Relaxed structures from a DFT study of a Si vacancy near the interface of SiO2 on 4H-SiC(1-100)

They can include metastable forms and reference structures, such as a clean host or a free molecule. Learned potentials proposed many of the starting structures, and made any amorphous part.

A periodic cell (C80H4O69Si111, charge -1, net moment 1 μB), relaxed in r2SCAN:
264
Lattice="12.3112 0 0 0 10.0772 0 -0.1149 0.7693 25.09" pbc="T T T"
C 4.624 7.497 0.146
Si 7.623 5.18 0.181
C 7.773 7.078 0.2
C 1.512 7.195 0.209
H 3.039 10.048 0.184
Si 10.767 5.15 0.345
Si 1.516 5.295 0.252
C 10.755 7.042 0.357
Si 6.187 7.791 1.048
Si 3.056 2.787 1.067
C 9.175 4.556 1.137
Si 3.066 7.763 1.113
Si 0.009 2.669 1.153
Si 6.116 2.689 1.153
Si 9.204 2.712 1.234
C 6.278 4.513 1.222
C 0.004 4.551 1.17
Si 9.231 7.764 1.191
Si 12.304 7.764 1.158
C 3.047 9.646 1.208
C 12.248 9.644 1.188
C 6.195 9.687 1.151
C 9.211 9.66 1.179
C 2.886 4.608 1.28
Si 1.506 0.208 2.04
Si 4.608 0.215 2.011
C 1.544 2.089 2.028
C 4.567 2.108 2.003
Si 7.689 0.202 2.09
Si 10.742 0.197 2.091
C 7.668 2.088 2.091
C 10.764 2.092 2.077
Si -0.006 5.21 2.937
Si 6.133 5.239 2.914
Si 9.198 5.221 2.92
C -0.008 7.112 2.931
C 6.165 7.136 2.86
C 9.223 7.12 2.948
C 3.072 7.15 2.915
Si 3.067 5.266 2.956
Si 1.531 2.719 3.803
Si 4.585 2.723 3.787
Si 7.673 2.721 3.838
Si 10.761 2.715 3.834
C 4.602 4.614 3.823
C 7.675 4.609 3.84
C 10.748 4.603 3.822
Si 7.68 7.747 3.81
Si 10.766 7.742 3.827
Si 1.529 7.756 3.814
Si 4.618 7.767 3.775
C 1.513 9.643 3.825
C 4.611 9.654 3.804
C 1.52 4.608 3.86
C 7.685 9.634 3.851
C 10.752 9.631 3.854
Si -0.016 0.195 4.719
Si 3.062 0.197 4.691
Si 6.138 0.2 4.703
Si 9.22 0.193 4.732
C -0.012 2.092 4.715
C 3.059 2.093 4.7
C 6.127 2.094 4.696
C 9.221 2.091 4.729
Si 1.515 5.236 5.621
Si 4.6 5.239 5.589
Si 7.68 5.238 5.603
Si 10.752 5.235 5.597
C 1.523 7.131 5.608
C 4.61 7.137 5.575
C 7.682 7.13 5.596
C 10.76 7.127 5.609
Si -0.022 2.717 6.484
Si 3.054 2.716 6.468
Si 6.135 2.716 6.459
Si 9.224 2.717 6.496
C 3.063 4.607 6.504
C 6.133 4.604 6.477
C 9.223 4.606 6.499
C 12.278 4.606 6.509
Si -0.019 7.753 6.499
Si 3.069 7.753 6.478
Si 6.144 7.757 6.472
Si 9.221 7.755 6.489
C -0.02 9.641 6.501
C 3.058 9.643 6.48
C 6.142 9.644 6.483
C 9.225 9.643 6.508
C 4.599 2.089 7.333
C 1.509 2.09 7.363
C 7.675 2.091 7.36
C 10.763 2.098 7.405
Si 1.518 10.273 7.373
Si 4.599 10.271 7.353
Si 7.682 10.274 7.371
Si 10.762 10.277 7.396
Si 6.131 5.235 8.24
C 6.153 7.128 8.248
Si 3.062 5.233 8.285
Si 9.22 5.238 8.271
Si 12.27 5.236 8.287
C -0.029 7.129 8.292
C 3.07 7.128 8.273
C 9.221 7.132 8.273
Si 1.497 2.708 9.13
Si 4.602 2.714 9.083
Si 7.672 2.718 9.126
C 7.665 4.605 9.108
Si 4.629 7.742 9.143
C 4.604 9.626 9.126
C 7.688 9.643 9.148
Si 10.761 2.723 9.191
C 1.498 4.598 9.158
C 4.616 4.604 9.176
C 10.737 4.615 9.224
Si 1.522 7.753 9.155
Si 7.684 7.758 9.152
Si 10.74 7.759 9.186
C 1.511 9.64 9.159
C 10.765 9.648 9.18
C 3.061 2.057 9.921
C 6.118 2.079 9.966
C 9.204 2.09 10.03
Si 3.068 10.236 10.011
Si 6.136 10.273 9.997
Si 9.224 10.283 10.048
C -0.006 2.107 10.115
Si -0.015 10.28 10.085
Si 1.49 5.244 10.923
Si 7.654 5.243 10.853
C 1.525 7.135 10.937
C 4.67 7.122 10.934
C 7.687 7.142 10.94
Si 4.653 5.228 10.987
Si 10.725 5.267 11.027
C 10.719 7.16 10.999
Si 3.043 2.708 11.617
Si 6.073 2.684 11.719
Si 9.216 2.694 11.801
C 3.039 4.596 11.754
C 9.127 4.572 11.788
Si 3.116 7.705 11.78
Si -0.023 7.773 11.814
Si 6.179 7.809 11.832
C 3.08 9.577 11.8
C 6.144 9.683 11.767
C 9.226 9.701 11.839
Si -0.009 2.763 11.931
C 6.212 4.557 11.866
C -0.039 4.658 11.935
Si 9.182 7.825 11.877
C -0.013 9.635 11.884
C 4.521 2.097 12.6
C 7.61 2.122 12.638
C 1.617 2.058 12.652
C 10.741 2.094 12.723
Si 1.572 10.231 12.691
Si 4.597 10.283 12.658
Si 7.654 10.333 12.677
Si 10.766 10.297 12.79
O 8.699 4.947 13.162
O 3.285 6.933 13.236
O 12.247 7.115 13.318
Si 7.155 4.451 13.533
Si 2.991 5.341 13.46
O 6.385 7.495 13.461
O 8.978 7.566 13.509
Si 0.082 5.515 13.62
H 10.674 2.481 13.749
O 7.312 2.837 13.893
O 2.124 2.529 13.954
Si 3.768 2.779 14.134
H 4.632 9.825 14.063
O 1.562 5.255 14.204
O 1.717 9.732 14.225
O 7.614 9.721 14.192
O 4.005 4.408 14.334
Si 7.657 8.089 14.336
O 10.815 9.82 14.357
O 11.367 5.097 14.792
O 6.641 5.118 14.876
O 4.196 2.08 15.5
O 2.786 7.755 15.732
Si 1.75 9.009 15.667
O 7.644 7.801 15.926
Si 11.177 9.404 15.887
O 0.228 8.518 15.956
O 10.988 3.094 16.428
Si 11.303 4.682 16.356
Si 6.084 5.17 16.391
O 5.06 6.427 16.438
O 9.948 8.659 16.59
O 11.499 0.617 16.782
Si 3.974 7.54 16.83
O 2.263 10.107 16.757
Si 4.163 2.844 16.931
O 5.445 3.802 16.972
O 2.906 3.846 17.082
O 0.414 4.932 17.12
O 10.083 5.448 17.07
O 4.609 9.04 17.094
Si 8.497 8.349 17.235
O 7.385 5.281 17.292
Si 11.649 2.036 17.464
O 0.881 2.431 17.732
Si 3.568 10.153 17.736
Si 1.49 3.933 17.846
O 4.147 1.579 17.947
O 7.764 9.647 17.923
Si 8.775 5.534 18.023
O 3.234 7.106 18.205
O 8.665 7.147 18.345
O 10.939 2.127 18.901
O 8.874 4.362 19.153
O 3.165 9.586 19.197
O 1.764 4.361 19.366
Si 7.99 10.206 19.471
Si 3.306 8.001 19.563
O 9.561 9.782 19.598
O 7.846 1.788 19.748
O 4.789 7.761 20.139
Si 8.511 3.246 20.315
O 11.655 8.146 20.343
O 2.039 7.594 20.44
O 6.984 9.307 20.415
Si 11.218 2.15 20.505
Si 10.64 9.366 20.73
O 0.118 3.093 20.94
Si 1.161 4.33 20.88
O 11.505 10.713 21.012
O 9.841 2.755 21.099
O 0.337 5.734 21.057
Si 0.578 7.333 21.072
Si 6.082 8.075 21.056
O 6.904 6.688 21.245
O 7.739 4.186 21.422
O 2.336 4.058 21.938
O 9.639 8.987 21.933
Si 7.76 5.65 22.167
O 9.211 6.432 22.326
O 5.5 8.452 22.496
O 0.612 7.923 22.561
Si 9.355 7.891 23.056
O 2.932 9.045 23.05
Si 2.823 4.584 23.433
O 4.08 5.501 23.505
Si 1.425 8.814 23.618
Si 4.469 9.047 23.561
O 7.333 5.454 23.725
O 0.765 10.32 23.673
O 4.974 10.616 23.675
O 7.666 0.913 23.85
O 10.503 0.878 23.885
O 1.423 5.385 23.883
O 7.986 8.25 23.899
H 10.691 5.497 24.026
O 10.636 8.127 24.027
Si 6.187 1.16 24.537
O 2.887 3.288 24.54
Si 11.993 1.052 24.56
Si 9.083 1.218 24.6
O -0.096 2.668 24.768
O 6.019 2.764 24.756
O 9.097 2.838 24.824

A periodic cell (C80H4O69Si111, charge -1, net moment 1 μB), relaxed in r2SCAN:
264
Lattice="12.3112 0 0 0 10.0772 0 -0.1149 0.7693 25.09" pbc="T T T"
C 4.595 7.494 0.134
Si 7.536 5.151 0.22
C 7.744 7.058 0.198
C 1.457 7.158 0.207
H 2.99 10.029 0.177
Si 1.307 5.265 0.28
Si 10.678 5.123 0.363
C 10.718 7.016 0.37
C 2.884 4.542 0.968
Si 6.155 7.766 1.036
Si 2.959 2.663 1.111
C 9.12 4.533 1.142
Si 3.041 7.746 1.09
C 6.16 9.671 1.145
Si 12.239 2.634 1.176
Si 9.144 2.695 1.242
Si 6.072 2.751 1.15
C 6.155 4.544 1.171
C 12.203 4.517 1.208
Si 9.19 7.742 1.192
Si 12.255 7.74 1.174
C 2.998 9.626 1.2
C 9.171 9.637 1.181
C 12.2 9.614 1.195
Si 1.458 0.165 2.045
Si 4.577 0.187 2.003
C 1.467 2.043 2.046
C 4.517 2.078 1.989
Si 7.647 0.19 2.09
Si 10.692 0.17 2.1
C 7.616 2.062 2.086
C 10.705 2.061 2.09
Si 3.106 5.226 2.786
Si 6.123 5.197 2.84
C 6.151 7.112 2.847
Si 9.159 5.192 2.922
Si 12.259 5.182 2.948
C 3.057 7.108 2.869
C 9.2 7.094 2.948
C 12.275 7.083 2.937
Si 4.605 7.73 3.749
Si 1.5 2.688 3.802
Si 4.555 2.698 3.772
Si 7.64 2.704 3.828
Si 10.723 2.689 3.842
C 1.538 4.578 3.76
C 4.578 4.584 3.769
C 7.647 4.587 3.844
C 10.716 4.575 3.834
Si 1.516 7.712 3.796
Si 7.653 7.722 3.803
Si 10.736 7.715 3.83
C 1.488 9.602 3.82
C 4.582 9.62 3.792
C 7.658 9.609 3.848
C 10.722 9.604 3.858
Si 3.039 0.165 4.682
Si 6.111 0.173 4.694
Si 9.189 0.17 4.732
Si 12.271 0.164 4.716
C 3.03 2.062 4.691
C 6.093 2.067 4.685
C 9.187 2.065 4.731
C 12.272 2.065 4.713
Si 4.578 5.21 5.544
Si 1.522 5.206 5.564
Si 7.66 5.212 5.591
Si 10.729 5.208 5.597
C 1.512 7.099 5.589
C 4.591 7.108 5.554
C 7.665 7.106 5.593
C 10.74 7.1 5.61
Si 6.111 2.692 6.446
Si 3.035 2.689 6.457
Si 9.2 2.694 6.493
Si 12.271 2.692 6.477
C 3.049 4.579 6.478
C 6.107 4.58 6.457
C 9.204 4.583 6.502
C 12.278 4.582 6.476
Si 3.056 7.724 6.462
Si 6.126 7.73 6.458
Si 9.201 7.73 6.486
Si 12.279 7.724 6.487
C 3.039 9.614 6.472
C 6.121 9.618 6.476
C 9.205 9.618 6.508
C 12.274 9.613 6.497
C 4.578 2.064 7.326
Si 4.581 10.246 7.344
C 1.491 2.065 7.359
C 7.651 2.068 7.354
C 10.746 2.075 7.401
Si 1.501 10.247 7.367
Si 7.661 10.251 7.365
Si 10.745 10.252 7.391
Si 6.114 5.212 8.22
C 6.139 7.105 8.239
Si 3.049 5.209 8.264
Si 9.207 5.216 8.265
Si 12.267 5.212 8.265
C -0.038 7.105 8.282
C 3.058 7.104 8.261
C 9.208 7.11 8.272
Si 1.484 2.685 9.124
Si 4.586 2.692 9.073
Si 7.656 2.697 9.117
C 1.488 4.576 9.148
C 7.649 4.585 9.096
Si 1.512 7.73 9.146
Si 4.618 7.72 9.133
Si 7.67 7.737 9.146
C 4.591 9.604 9.119
C 7.675 9.622 9.146
Si 10.749 2.702 9.183
C 4.602 4.582 9.162
C 10.732 4.594 9.211
Si 10.73 7.736 9.179
C 1.497 9.617 9.155
C 10.754 9.625 9.178
C 3.048 2.036 9.917
C 6.102 2.06 9.961
C 9.191 2.069 10.021
Si 3.057 10.216 10.003
Si 6.123 10.253 9.991
Si 9.213 10.262 10.045
C -0.017 2.087 10.114
Si -0.026 10.259 10.084
Si 7.645 5.225 10.838
Si 1.482 5.225 10.916
C 1.517 7.116 10.932
C 4.664 7.104 10.926
C 7.679 7.124 10.939
Si 4.645 5.21 10.971
Si 10.722 5.247 11.016
C 10.713 7.14 10.996
Si 3.035 2.69 11.612
Si 6.064 2.668 11.71
C 3.034 4.578 11.745
Si 9.207 2.677 11.79
C 9.122 4.553 11.768
Si 3.111 7.689 11.77
Si -0.03 7.753 11.813
Si 6.173 7.793 11.832
C 3.073 9.56 11.792
C 6.136 9.667 11.764
C 9.222 9.685 11.844
Si -0.016 2.745 11.93
C 6.205 4.541 11.855
C -0.045 4.641 11.941
Si 9.176 7.807 11.876
C -0.02 9.617 11.889
C 4.514 2.082 12.596
C 7.601 2.11 12.63
C 1.611 2.04 12.654
C 10.731 2.081 12.719
Si 1.57 10.212 12.687
Si 4.59 10.268 12.652
Si 7.647 10.322 12.671
Si 10.764 10.286 12.801
O 8.701 4.937 13.143
O 3.287 6.922 13.229
O 12.241 7.097 13.32
Si 2.998 5.33 13.447
Si 7.156 4.443 13.513
O 6.386 7.494 13.467
O 8.978 7.558 13.514
Si 0.09 5.5 13.629
H 10.66 2.476 13.742
O 7.309 2.831 13.885
O 2.123 2.513 13.957
Si 3.767 2.77 14.129
H 4.623 9.812 14.058
O 1.576 5.244 14.2
O 1.734 9.708 14.22
O 7.611 9.72 14.191
O 4.01 4.398 14.326
Si 7.66 8.09 14.34
O 10.842 9.844 14.385
O 6.652 5.129 14.851
O 11.425 5.096 14.853
O 4.202 2.088 15.502
O 2.819 7.74 15.742
Si 1.785 8.999 15.666
O 7.667 7.824 15.937
Si 11.211 9.429 15.915
O 0.259 8.532 15.979
Si 11.396 4.697 16.423
Si 6.149 5.162 16.382
O 11.078 3.111 16.507
O 5.108 6.406 16.475
O 9.976 8.688 16.616
O 2.318 10.105 16.739
O 11.547 0.628 16.837
Si 4.013 7.523 16.835
Si 4.237 2.846 16.933
O 5.539 3.777 16.955
O 10.189 5.481 17.139
O 4.654 9.023 17.092
O 3.015 3.882 17.153
O 0.508 4.935 17.208
O 7.485 5.266 17.237
Si 8.521 8.367 17.248
Si 11.761 2.043 17.516
O 1.008 2.423 17.739
Si 3.621 10.152 17.717
O 4.221 1.569 17.937
Si 1.595 3.93 17.909
Si 8.837 5.547 18.029
O 7.803 9.661 17.965
O 3.265 7.107 18.215
O 8.684 7.157 18.351
O 11.125 2.181 18.986
O 8.919 4.379 19.165
O 3.204 9.601 19.183
O 1.885 4.301 19.456
Si 8.051 10.224 19.508
Si 3.358 8.022 19.557
O 9.628 9.825 19.619
O 7.931 1.807 19.795
O 4.849 7.785 20.116
Si 8.59 3.272 20.342
O 11.724 8.197 20.325
O 2.109 7.617 20.469
O 7.043 9.33 20.464
Si 11.337 2.198 20.596
Si 10.695 9.399 20.757
Si 1.265 4.377 20.958
O 0.402 5.758 21.026
O 11.555 0.666 21.087
O 9.947 2.837 21.122
O 0.267 3.102 21.112
Si 0.625 7.364 21.056
Si 6.117 8.098 21.075
O 6.914 6.695 21.273
O 7.783 4.196 21.433
O 9.689 8.97 21.933
O 2.487 4.298 22.077
Si 7.789 5.657 22.19
O 9.236 6.431 22.33
O 5.453 8.439 22.494
O 0.62 7.9 22.561
Si 9.37 7.889 23.067
O 2.902 9.045 23.07
Si 1.392 8.808 23.636
Si 4.447 9.069 23.576
Si 2.516 4.492 23.709
O 7.304 5.458 23.721
O 0.724 10.307 23.683
O 4.948 10.635 23.658
O 7.626 0.914 23.853
O 10.458 0.854 23.886
O 1.098 5.278 23.912
O 7.991 8.234 23.893
H 10.635 5.477 24.044
O 10.649 8.113 24.042
Si 6.152 1.173 24.549
Si 11.94 1.025 24.574
Si 9.042 1.202 24.611
O 2.707 3.094 24.557
O 3.509 5.493 24.68
O 12.154 2.643 24.783
O 5.962 2.775 24.756
O 9.069 2.82 24.829

A periodic cell (C80H4O69Si111, charge -1, net moment 1 μB), relaxed in r2SCAN:
264
Lattice="12.3112 0 0 0 10.0772 0 -0.1149 0.7693 25.09" pbc="T T T"
C 7.631 7.074 0.148
Si 7.467 5.18 0.151
H 3.018 9.994 0.204
Si 10.712 5.132 0.348
Si 1.545 5.295 0.346
C 1.553 7.167 0.319
C 4.451 4.802 0.42
C 10.706 7.026 0.361
Si 5.809 7.85 0.686
C 5.873 4.566 1.043
C 9.066 4.543 1.107
C 6.095 9.717 1.073
Si 12.276 2.64 1.167
Si 3.002 2.715 1.185
Si 6.059 2.696 1.169
Si 9.147 2.699 1.22
C -0.006 4.53 1.169
C 3.136 4.607 1.205
Si 3.182 7.747 1.236
Si 9.117 7.742 1.159
Si 12.278 7.734 1.193
C 3.013 9.637 1.243
C 9.154 9.641 1.162
C 12.211 9.614 1.208
Si 4.571 0.202 2.022
Si 7.601 0.166 2.048
C 4.531 2.083 2.042
Si 1.468 0.168 2.063
Si 10.686 0.168 2.087
C 1.483 2.061 2.066
C 7.605 2.074 2.067
C 10.711 2.075 2.069
C 6.08 7.114 2.832
Si 9.127 5.209 2.894
Si 12.258 5.19 2.945
Si 6.038 5.25 2.864
C 9.16 7.102 2.923
Si 3.046 5.234 2.974
C 3.019 7.111 3.006
C 12.252 7.087 2.956
Si 1.48 2.692 3.831
Si 4.547 2.701 3.818
Si 7.618 2.7 3.821
Si 10.707 2.694 3.829
C 1.486 4.58 3.839
C 4.56 4.584 3.844
C 7.595 4.586 3.781
C 10.689 4.583 3.803
Si 1.48 7.727 3.845
Si 4.594 7.732 3.795
Si 7.59 7.719 3.759
Si 10.701 7.719 3.819
C 1.467 9.617 3.843
C 4.57 9.628 3.811
C 7.626 9.613 3.821
C 10.7 9.61 3.85
Si 3.023 0.169 4.699
Si 6.096 0.174 4.7
Si 9.16 0.169 4.714
Si 12.244 0.171 4.722
C 3.013 2.067 4.714
C 6.089 2.069 4.702
C 9.166 2.07 4.716
C 12.244 2.071 4.72
Si 1.479 5.218 5.616
Si 4.563 5.224 5.598
Si 7.622 5.224 5.565
Si 10.703 5.217 5.582
C 1.474 7.109 5.633
C 4.572 7.117 5.602
C 7.636 7.114 5.575
C 10.711 7.108 5.604
Si 3.014 2.697 6.477
Si 6.099 2.697 6.461
Si 9.177 2.698 6.485
Si 12.243 2.698 6.485
C 3.022 4.587 6.507
C 6.097 4.584 6.474
C 9.171 4.588 6.475
C 12.236 4.587 6.495
Si 3.031 7.732 6.489
Si 6.111 7.736 6.472
Si 9.171 7.735 6.476
Si 12.244 7.732 6.504
C 3.019 9.622 6.488
C 6.107 9.625 6.483
C 9.18 9.624 6.497
C 12.247 9.621 6.503
C 4.562 2.071 7.335
C 1.465 2.072 7.366
C 7.638 2.073 7.361
C 10.717 2.081 7.402
Si 1.477 10.254 7.373
Si 4.565 10.252 7.352
Si 7.644 10.256 7.369
Si 10.717 10.258 7.391
Si 6.103 5.22 8.234
Si 3.028 5.217 8.286
Si 9.182 5.223 8.254
Si 12.235 5.22 8.278
C 3.037 7.111 8.284
C 6.126 7.112 8.252
C 9.186 7.116 8.267
C 12.245 7.112 8.296
Si 1.461 2.692 9.13
Si 4.571 2.7 9.082
Si 7.641 2.702 9.123
C 7.635 4.59 9.103
Si 4.603 7.727 9.143
C 4.576 9.611 9.126
Si 10.725 2.708 9.186
C 1.462 4.583 9.157
C 4.587 4.589 9.173
C 10.703 4.599 9.212
Si 1.488 7.737 9.157
Si 7.655 7.743 9.153
Si 10.705 7.742 9.183
C 1.477 9.624 9.16
C 7.659 9.629 9.151
C 10.731 9.632 9.18
C 3.029 2.044 9.919
C 6.087 2.066 9.967
C 9.173 2.074 10.028
Si 3.039 10.223 10.006
Si 6.108 10.259 9.997
C -0.04 2.093 10.116
Si -0.047 10.265 10.086
Si 9.195 10.269 10.051
Si 7.632 5.232 10.845
Si 1.464 5.232 10.922
C 1.498 7.123 10.942
C 4.65 7.111 10.934
C 7.666 7.131 10.944
Si 4.632 5.218 10.98
Si 10.701 5.254 11.017
C 10.695 7.147 10.999
Si 3.019 2.698 11.613
Si 6.05 2.675 11.716
C 3.018 4.586 11.747
Si 9.191 2.683 11.795
C 9.107 4.558 11.774
Si 3.095 7.696 11.773
Si -0.049 7.759 11.82
Si 6.16 7.799 11.838
C 3.059 9.567 11.793
C 6.122 9.673 11.77
C 9.208 9.692 11.849
Si -0.034 2.752 11.93
C 6.193 4.548 11.863
C 12.248 4.647 11.938
Si 9.162 7.814 11.878
C -0.034 9.623 11.891
C 4.498 2.089 12.596
C 7.586 2.115 12.637
C 1.595 2.052 12.653
C 10.716 2.088 12.723
Si 1.557 10.225 12.685
Si 4.575 10.275 12.654
Si 7.634 10.327 12.678
Si 10.753 10.294 12.802
O 8.692 4.94 13.149
O 3.274 6.927 13.229
O 12.213 7.098 13.326
Si 2.983 5.336 13.449
Si 7.148 4.448 13.521
O 6.376 7.496 13.472
O 8.971 7.56 13.514
Si 0.072 5.5 13.626
H 10.646 2.482 13.746
O 7.295 2.836 13.892
O 2.107 2.525 13.956
Si 3.752 2.778 14.128
H 4.608 9.819 14.06
O 1.56 5.254 14.198
O 1.737 9.741 14.222
O 7.601 9.72 14.197
O 3.998 4.406 14.326
Si 7.654 8.09 14.34
O 10.854 9.856 14.386
O 11.411 5.064 14.841
O 6.664 5.136 14.866
O 4.194 2.09 15.496
O 2.849 7.761 15.701
Si 1.809 9.014 15.658
O 7.677 7.815 15.934
Si 11.237 9.418 15.904
O 0.289 8.534 15.967
Si 11.387 4.678 16.413
Si 6.154 5.165 16.393
O 11.066 3.094 16.524
O 5.114 6.407 16.476
O 10.024 8.618 16.572
Si 4.022 7.533 16.811
O 2.335 10.104 16.75
O 11.538 0.608 16.854
Si 4.238 2.848 16.926
O 5.541 3.776 16.95
O 3.016 3.886 17.139
O 10.18 5.475 17.112
O 4.674 9.027 17.077
O 0.501 4.926 17.189
Si 8.569 8.353 17.218
O 7.476 5.264 17.27
Si 11.768 2.028 17.523
O 1.017 2.417 17.717
Si 3.647 10.153 17.718
O 4.233 1.575 17.934
Si 1.593 3.927 17.889
O 7.924 9.697 17.902
Si 8.848 5.548 18.028
O 3.229 7.126 18.171
O 8.707 7.16 18.343
O 11.165 2.167 19.007
O 8.966 4.388 19.167
O 3.258 9.596 19.19
O 1.88 4.308 19.434
Si 3.432 8.008 19.522
Si 8.173 10.222 19.452
O 9.745 9.797 19.595
O 8.033 1.797 19.761
O 4.97 7.735 19.93
Si 8.645 3.268 20.333
O 11.85 8.199 20.429
O 7.155 9.304 20.356
O 2.25 7.603 20.52
Si 11.38 2.2 20.617
Si 10.774 9.386 20.781
Si 6.197 8.094 20.931
Si 1.331 4.359 20.962
O 11.594 0.674 21.131
O 9.995 2.855 21.137
O 0.306 3.109 21.124
O 0.531 5.769 21.126
Si 0.773 7.378 21.145
O 6.963 6.684 21.208
O 7.806 4.173 21.419
O 9.716 8.943 21.91
O 2.59 4.194 22.022
Si 7.796 5.644 22.152
O 9.246 6.399 22.341
O 5.473 8.545 22.269
O 0.839 7.939 22.636
Si 9.376 7.873 23.049
O 3.158 8.963 23.415
O 5.036 0.72 23.478
Si 2.823 4.485 23.615
Si 4.788 9.156 23.588
O 7.251 5.46 23.673
O 7.67 0.953 23.834
Si 1.581 8.808 23.768
O 0.858 10.298 23.752
O 10.521 0.848 23.897
O 1.534 5.426 23.934
O 7.986 8.223 23.85
H 10.669 5.459 24.036
O 10.657 8.095 24.024
O 4.186 5.336 24.12
Si 6.179 1.25 24.488
Si 12.013 1.01 24.583
Si 9.088 1.206 24.596
O 2.83 3.192 24.626
O 5.995 2.849 24.736
O -0.089 2.636 24.781
O 9.109 2.828 24.811
